Simulation summary

Task: estimate the DFT-r2SCAN result for CdS2Te3Zn4(11-20) surface (R3m) (4.2 Å thick film).
Answer: computed minimum direct band gap 2.829 eV

Task: estimate the DFT-HSE06 result for F6InRh (R-3).
Answer: computed largest Eg near the Fermi energy 4.005 eV and computed HOMO-LUMO energy gap ΔEHL 4.005 eV

Q: What does DFT-r2SCAN give for a neutral Mn antisite on the Pd site (site 2 of 4) in Ga2MnPd9 (P4/mmm) (simulation box of 48 atoms) (remark: not the ground state)?
A: The average DOS within approximately ±0.4 eV of the Fermi level is 0.657 states/eV per atom, the electron spin polarization in an energy window around EF is 1.31 %, the net magnetic moment of the simulation cell (spin only) is 23.16 μ_B and the largest single-site spin moment (m_max) is 4.199 μ_B.

Task: estimate the DFT-HSE06 result for an As-on-N substitution in Be2CaN2 (I4/mcm) (sublattice concentration 1/16).
Answer: computed largest Eg near the Fermi energy 2.993 eV and computed HOMO-LUMO energy gap ΔEHL 2.993 eV